crystal	case	theory	remark	result
H-covered GaN(0001), strained by +1.5% in its plane	reaction H* + H* → H2(g) (recombinative desorption) at two neighbouring top atoms (Ga-H and Ga-H), fractional H surface coverage 0.75, slab supercell with 1.08 nm² surface area per side	RPBE//r2SCAN+rVV10	r2SCAN+rVV10 missed its lab check on barriers	activation energy E_a 2.28 eV; reverse barrier from the adsorbed products 0.27 eV
solid C16H48O2Si8 (SMILES C[Si](C)(C)O[Si]1(C)[Si](C)(C)[Si](C)(C)[Si](C)(O[Si](C)(C)C)[Si](C)(C)[Si]1(C)C)	P21/c molecular crystal with 2 formula units in the primitive unit cell	rev-vdW-DF2	-	average Si–O bond length 1.668 angstrom; average Si–C bond length 1.892 angstrom; mean Si-Si bond length 2.359 Å; shortest intermolecular C···H distance 2.84 angstrom; shortest intermolecular hydrogen–hydrogen contact distance 2.29 angstrom; shortest intermolecular carbon–carbon contact distance 3.82 angstrom
the aqueous cleavage of the Si-Sn bond of SiH3-SnH3 (a cluster model of SiGeSn) by OH⁻	3 further explicit waters, etchant at 1 mol/L, associative path	ωB97M-V/SMD//B3LYP-D4	this method missed its lab check	E_elec(RC) rel. to isolated reactants -22.2 kJ/mol; electronic energy of TS1 (Si–O bond formation) relative to the isolated reactants -13.7 kJ/mol; relative electronic energy of the first intermediate (adduct, separated reactants = 0) -31.3 kJ/mol; ΔE(TS2, Si–Sn cleavage) relative to separated reactants -26.4 kJ/mol; electronic energy of the post-cleavage intermediate Int2 (new ligand on the central atom) relative to the separated-reactant asymptote -93.7 kJ/mol; electronic energy of TS3 (H transfer) relative to the separated reactants -40.1 kJ/mol
(0001) surface of α-quartz (SiO2) with 9.7 geminal silanol groups per nm²	Al atom (bonded to 3 C, and to O of the surface) of intact adsorbed AlMe3, surface coverage 0.70 nm⁻²	HSE06 ΔSCF on r2SCAN+rVV10 geometries	not checked against measurements	Al 2p3/2 binding energy shift relative to Al bonded to 3 C in gas-phase trimethylaluminum -1.46 eV